Within CCSD(T)//ωB97X-D3(BJ), the gas-phase dissociative electron attachment e⁻ + SbOCl3 → SbCl3 + O⁻ (remark: not checked against measurements) is found to have a thermochemical threshold at 0 K of 1.07 eV.
the reaction MoCp(CO)2(NO)(g) → Mo(s) + 3/2 C2H2(g) + HCN(g) + 3 CO(g) + 1/2 H2(g) was studied in optB88-vdW//rev-vdW-DF2 (remark: this method missed its lab check, putting depositions too far uphill), where its reaction energy from total electronic energies equals 6.22 eV, its Gibbs reaction energy at 200 °C, all gases at 1 bar each equals 2.08 eV, its Gibbs reaction energy at 300 °C, all gases at 1 bar each equals 1.32 eV and its Gibbs reaction energy at 400 °C, all gases at 1 bar each equals 0.56 eV.
an isolated pair of neutral I and Xe atoms (lowest electronic state found, relative to the separate atoms) was studied in scalar-relativistic Hartree-Fock (remark: not checked against measurements), where its interaction energy ΔE$_{int}$ at 2.4 Å equals 4.136 eV, its interaction energy ΔE$_{int}$ at 2.6 Å equals 2.306 eV, its interaction energy ΔE$_{int}$ at 2.8 Å equals 1.301 eV, its interaction energy ΔE$_{int}$ at 3 Å equals 0.742 eV, its interaction energy ΔE$_{int}$ at 3.25 Å equals 0.369 eV and its interaction energy ΔE$_{int}$ at 3.5 Å equals 0.182 eV.
The reaction Si-O + CH3OH → Si-OCH3 + H-O of one molecule with one Si-O bond in amorphous SiO2 (at one 1.62 Å bond picked as typical, with the attacked Si bonded to 4 O, and the leaving O to 2 Si at an angle of 142° to the bond) was studied in PBE0-D3(BJ) on r2SCAN+rVV10 geometries (remark: not checked against measurements; a learned potential made the glass), where its initial-state energy (molecule next to the bond) referenced to the free gas and the bare glass equals -0.46 eV.
Within RPBE//rev-vdW-DF2, CCN(ads) → C2(ads) + N(ads) on Si-terminated NiSi$_{2}$(111) (remark: not checked against measurements) is found to have a reaction energy E$_{rxn}$, non-interacting separate adsorbates of 1.42 eV.
A Ga atom (bonded to 4 O at 1.80 to 1.90 Å) (the higher in coupling of 2 such) in amorphous phase of InGaZnO$_{4}$ (270 K/ps quench) (defect-free, quenched sample 7) was studied in r2SCAN with semicore states (remark: such values missed their lab check; a learned potential made the glass), where its C_Q (e²qQ/h) of ⁷¹Ga equals -18.4 MHz.
Within r2SCAN on HSE06 geometries, the antimony-carbon pair (Sb$_{Si}$–C$_{i}$) in Si (charge +2, spin 1/2, about Cs symmetry, nucleus: Si with 1 C at 1.82 Å, 2 Si at 2.33 Å and 1 Sb at 2.68 Å, 1.82 Å from the atom with the most spin) is found to have a local spin population from Voronoi analysis of 0.008 electrons.
Within DFT (PBEsol), the (413) twin boundary in WSi$_{2}$ with the C11b structure (remark: not checked against measurements) is found to have a grain boundary energy of 2.230 J m⁻².
The reaction Mo(C6H6)* + H2 → MoH(C6H6·H)* on amorphous Si3N4 with 4.3 NH2 and 4.3 NH per nm², carrying the product of Mo(C6H6)2 → Mo(C6H6)* + C6H6 (1.16 nm² cell) was studied in rev-vdW-DF2//r2SCAN+rVV10 (remark: not checked against measurements; a lower path may exist; its edge-sharing tetrahedra may be unusually reactive; one patch of a glass that a learned potential made; the precursor's own reaction is doubtful; the slab has a lower form), where its apparent activation energy relative to the separated reactants equals 0.79 eV.
a freestanding (001)-oriented monoclinic HfO$_{2}$ (P21/c) thin film with a thickness of 6 cation layers (at -3% biaxial strain, bare) was studied in LDA on r2SCAN+rVV10 geometries (remark: not checked against measurements), where its surface energy (mean of both faces, relative to the equally strained crystal) equals 1.86 J m⁻², its energy above the unstrained bulk P21/c phase equals 531.4 meV per cation, its excess energy of the equally strained parent bulk over the zero-strain bulk monoclinic polymorph (P21/c) equals 51.8 meV per cation and its absolute value of the vacuum-level discontinuity across the film equals 0.00 eV.
the reaction Ru(C2H5)Cp(CO)2(g) + 7 O2(g) → Ru(s) + 7 CO2(g) + 2 CO(g) + 5 H2(g) was studied in optB88-vdW//rev-vdW-DF2 (remark: this method missed its lab check, putting depositions too far uphill), where its reaction energy from total electronic energies equals -25.97 eV, its Gibbs reaction energy at 200 °C, all gases at 1 bar each equals -30.18 eV, its Gibbs reaction energy at 300 °C, all gases at 1 bar each equals -30.88 eV and its Gibbs reaction energy at 400 °C, all gases at 1 bar each equals -31.60 eV.
gaseous NiF(dmamp) (name: (1-dimethylamino-2-methyl-2-propoxo)fluoronickel) was studied in B2GP-PLYP-D3(BJ)//ωB97X-D3(BJ) (remark: not checked against measurements; spin-contaminated), where its adiabatic ionization energy equals 8.90 eV.
the gas-phase unimolecular decomposition of the BOF$_{2}$ cation to BOF + F⁺ was studied in ωB97M-V//ωB97X-D3(BJ) (remark: not checked against measurements), where its energy change on dissociation at 0 K equals 7.45 eV.
Within scalar-relativistic Hartree-Fock, an isolated pair of neutral He and Be atoms (lowest electronic state found, relative to the separate atoms) (remark: not checked against measurements) is found to have an interaction energy ΔE$_{int}$ at 1.2 Å of 2.681 eV, an interaction energy ΔE$_{int}$ at 1.3 Å of 2.295 eV, an interaction energy ΔE$_{int}$ at 1.4 Å of 1.931 eV, an interaction energy ΔE$_{int}$ at 1.5 Å of 1.635 eV, an interaction energy ΔE$_{int}$ at 1.6 Å of 1.381 eV and an interaction energy ΔE$_{int}$ at 1.8 Å of 0.962 eV.
Within scalar-relativistic r2SCAN, a pair of neutral Sc and Co atoms in vacuum (lowest electronic state found, spin-unrestricted) is found to have a total spin squared ⟨S²⟩ at an interatomic distance of 0.2 Å of 6.02, a total spin squared ⟨S²⟩ at an interatomic distance of 0.25 Å of 0.00, a total spin squared ⟨S²⟩ at an interatomic distance of 0.3 Å of 0.00, a total spin squared ⟨S²⟩ at an interatomic distance of 0.35 Å of 0.00, a total spin squared ⟨S²⟩ at an interatomic distance of 0.4 Å of 2.01 and a total spin squared ⟨S²⟩ at an interatomic distance of 0.45 Å of 2.15.
the gas-phase reaction WF4(OH)2 → WF3(OH)2 + F was studied in PBE0-D3(BJ), where its d$_{reactant}$(W-F), leaving ligand equals 1.865 angstrom, its total Wiberg-Mayer bond index to the leaving ligand equals 0.73, its relaxed bond force constant k$_{relaxed}$ for the bond that dissociates equals 410 N/m, its Σq_Bader over the atoms of the leaving ligand, reactant state equals -0.64 e and its electronic dissociation energy with fragments kept at their geometries in the reactant equals 549 kJ/mol.
The etch step (*GeH)(*Si)2SiH + HCl(g) → (*GeH)(*Si)SiHCl + *SiH (HCl breaking the Si-Si back bond) on (100) surface of Si$_{0.5}$Ge$_{0.5}$ in the 2×1 reconstruction with one H at each end of every dimer (at the Si that starts bonded to H at 1.49, Si at 2.35, Si at 2.36 and Ge at 2.46 Å, whose 2.36 Å bond breaks, 1.22 nm² cell) was studied in r2SCAN+rVV10 (remark: not checked against measurements; one random arrangement of the alloy), where its ΔE$_{ads}$ prior to reaction (< 0 when bound) equals -0.18 eV and its reaction energy from separated reactants to product equals -0.33 eV.
Within DFT (r2SCAN), an In atom (bonded to 5 O; 3.93 Å from the defect) at interstitial H (charge +1; as a hydroxyl; nearest metals Zn at 2.4 Å, Zn at 2.6 Å, In at 2.6 Å, In at 2.8 Å and In at 3.0 Å) in amorphous In-Zn oxide (In:Zn = 1:1) (remark: such values missed their lab check, which had only other elements; a learned potential made the glass) is found to have a ¹¹⁵In quadrupolar coupling constant C_Q of -416 MHz and a η$_{Q}$ of 0.64.
Within r2SCAN+rVV10, the reaction Si-N + HF → Si-F + H-N of one molecule with one Si-N bond in amorphous SiBCN with 8% H (modelled as Si28B24N54C8H10) (at one 1.8 Å bond picked for a low transition state, with the attacked Si bonded to 3 N and 1 C, and the leaving N to 3 Si at angles of 100° and 107° to the bond, with the molecule beside it, before it reacts) (remark: the glass is a bond-switching model) is found to have a QTAIM charge of the attacked Si center of 2.99 e, an atoms-in-molecules (AIM) net charge of the leaving nitrogen of -2.20 e, a QTAIM charge of the molecule's F atom of -0.82 e and a Bader charge of the transferred hydrogen of 0.70 e.
Within RPBE, the Pd3Si-terminated Fe2P-type Pd2Si(0001) / 7 atomic planes of N-terminated rock-salt TiN(111) / Pd3Si-terminated Fe2P-type Pd2Si(0001) junction (listed from the bottom up, matched at 3:13:3 surface cells, strained by up to 2.6%, each crystal's close-packed rows turned from the last one's by 7° then 7°, the two leads twinned) (remark: the same calculation in r2SCAN missed its lab check; an idealized interface) is found to have a work of adhesion, TiN and upper Pd$_{2}$Si of 0.73 J m⁻².
Within r2SCAN+rVV10 with PBEsol's Born charges and ε∞, rutile-structured TiO$_{2}$ with Ti-site Si substitution (1 in 8 f.u.) ((110) film at +2% biaxial strain, space group C2, the ideal rutile cell's axes a ≤ b, single domain at 0 K and fixed strain) (remark: this method missed its lab check; functionals disagree on how polar it is; for one orientation of the dopants; the cell is polar, so this may be a frozen ferroelectric's response; undoped rutile TiO2 comes out much too soft) is found to have a lowest principal static dielectric constant of 99.7, an intermediate principal component of the diagonalized static dielectric tensor of 121 and a largest principal static dielectric constant of 330.
gaseous SnH3(NMe2) (name: (dimethylamido)trihydridotin) was studied in binary-encounter-Bethe (BEB) theory on Hartree-Fock orbitals with an ωB97M-V threshold (remark: not checked against measurements), where its ionization rate constant K$_{iz}$ for Maxwellian electrons at T$_{e}$ = 2 eV equals 4.9e-16 m³/s, its ionization rate constant K$_{iz}$ for Maxwellian electrons at T$_{e}$ = 3 eV equals 3.3e-15 m³/s, its ionization rate constant K$_{iz}$ for Maxwellian electrons at T$_{e}$ = 5 eV equals 1.9e-14 m³/s and its ionization rate constant K$_{iz}$ for Maxwellian electrons at T$_{e}$ = 10 eV equals 9.4e-14 m³/s.
gaseous TiCl3(NHMe) (name: trichloro(methylamido)titanium) was studied in B2GP-PLYP-D3(BJ)//ωB97X-D3(BJ) (remark: not checked against measurements; the ion is at best metastable), where its adiabatic ionization energy equals 9.16 eV.
Within r2SCAN+rVV10, the reaction Si-Si + H2 → Si-H + H-Si of one molecule with one Si-Si bond in hydrogenated amorphous silicon-carbon alloy (a-SiC:H) with 42 at.% H (model composition Si$_{40}$C$_{44}$H$_{60}$) (at one 2.28 Å bond picked as typical, with the attacked Si bonded to 2 C and 2 Si, and the leaving Si to 3 C and 1 Si at angles of 103°, 112° and 117° to the bond, at the transition state) (remark: the glass is a bond-switching model; other bonds change too; leaves out any barrier to the bond's final parting) is found to have a QTAIM charge of the attacked Si center of 2.13 e, an atoms-in-molecules (AIM) net charge of the leaving silicon of 2.50 e, a partial charge (Bader) on the attacking H of the molecule of -0.49 e and a Bader charge of the transferred hydrogen of -0.70 e.
Within r2SCAN-D4//ωB97X-D3(BJ), the gas-phase dissociative ionization e⁻ + Ca(OH) → Ca⁺ + OH + 2 e⁻ (remark: not checked against measurements) is found to have a thermochemical threshold at 0 K of 10.20 eV.
An In atom (bonded to 4 O at 2.03 to 2.10 Å) in In-Zn-O in the amorphous phase (In:Zn at. ratio 1:2) (defect-free, quenched sample 2) was studied in HSE06 on r2SCAN geometries (remark: such values missed their lab check, which had only other elements; a learned potential made the glass), where its ¹¹⁵In quadrupolar coupling constant C_Q equals -212 MHz.
Within r2SCAN+rVV10, monoclinic (P21/c) HfO2 with Ca on 3.12% of the cation sites and compensating vacancies on 1.56% of the O sites (clamped to the polar phase's (111) plane at -1% biaxial strain, in its own lowest orientation, one quasi-random Hf31CaO63 cell) (remark: the monoclinic phase is strongly distorted) is found to have an effective CN of Ca of 5.7, an average bond length l$_{av}$ of Ca of 2.265 angstrom, an effective CN of Hf of 6.3, an average bond length l$_{av}$ of Hf of 2.110 angstrom, an effective CN of O of 3.2 and an average bond length l$_{av}$ of O of 2.116 angstrom.
Al_5 cluster on the clean Ti-terminated TiN(111) surface (lowest form found, unreacted with the surface) was studied in RPBE (remark: the same calculation in r2SCAN+rVV10 missed its lab check; a larger cell may hold a lower, longer shape; the slab's magnetism may be an artefact), where its formation energy per atom relative to the bulk metal equals -0.58 eV, its per-atom atomisation energy of the adsorbed cluster into gas-phase atoms, leaving the clean slab equals 3.74 eV and its binding energy relative to separate adsorbed clusters of 3 and 2 atoms (positive if bound) equals 1.04 eV.
a freestanding anatase-phase (I41/amd) TiO$_{2}$ nanosheet with (101) faces and 4 cation layers (2×1 cell, with 1 × (O replaced by 2 F) on each face per 39 Å² cell) was studied in r2SCAN+rVV10 (remark: not checked against measurements; the k-mesh can miss a band edge), where its mean ionization potential (IP) of the top and bottom surfaces equals 8.83 eV, its electron affinity averaged over both surfaces equals 6.03 eV and its calculated band gap E$_{g}$ (counting any surface states) equals 2.79 eV.
Within PBE0-D3(BJ)//ωB97X-D3(BJ), dissociative electron capture by gaseous WCl$_{3}$(NH$_{2}$) to form the WCl$_{3}$⁻ anion and neutral NH$_{2}$ (remark: not checked against measurements) is found to have a thermochemical threshold at 0 K of 1.76 eV.
aqueous [Ru(NH3)6]³⁺ (octahedral, doublet) was studied in ωB97M-V/SMD//B3LYP-D4 with no outer waters, where its Ru-NH3 bond order (Wiberg) equals 0.41.
Within PBEsol (partly with r2SCAN force constants) + T-matrix and Boltzmann transport, substitutional tungsten on the boron site (W$_{B}$) in c-BN (neutral, 1 unpaired electron, 1e20 defects/cm³) (remark: the same calculation in r2SCAN missed its lab check; leaves out scattering by the defect's spin or reorientation; from a small supercell, whose images affect the defect strongly; the force constants are rough; sensitive to a small gap between the defect's levels) is found to have a mean phonon relaxation rate due to defect scattering at 3 THz of 100 ns⁻¹, a mean phonon relaxation rate due to defect scattering at 4 THz of 420 ns⁻¹, a mean phonon relaxation rate due to defect scattering at 6 THz of 39 ns⁻¹, a mean phonon relaxation rate due to defect scattering at 8 THz of 46 ns⁻¹, a mean phonon relaxation rate due to defect scattering at 12 THz of 110 ns⁻¹ and a mean phonon relaxation rate due to defect scattering at 16 THz of 150 ns⁻¹.